Calculated properties

With r²SCAN, we obtain for Ca5YAg6 in Cmmm a C$_{abs}$/V of a small sphere in water (400–700 nm) of 45 μm²/μm³ and a C$_{abs}$/V of a small sphere in water (700–1350 nm) of 8.6 μm²/μm³.
With r2SCAN+rVV10, we obtain for CaRhBi$_3$ in Amm2 a C$_{abs}$/V of a small sphere in water (400–700 nm) of 18 μm²/μm³ and a C$_{abs}$/V of a small sphere in water (700–1350 nm) of 4.5 μm²/μm³.
With r²SCAN, we obtain for ZrCoP in Pnma a C$_{abs}$/V of a small sphere in water (400–700 nm) of 12 μm²/μm³ and a C$_{abs}$/V of a small sphere in water (700–1350 nm) of 3.3 μm²/μm³.
Calculations on Zr$_5$Al$_2$C$_3$ in R-3m with r²SCAN yield a C$_{abs}$/V of a small sphere in water (400–700 nm) of 14 μm²/μm³ and a C$_{abs}$/V of a small sphere in water (700–1350 nm) of 6.7 μm²/μm³.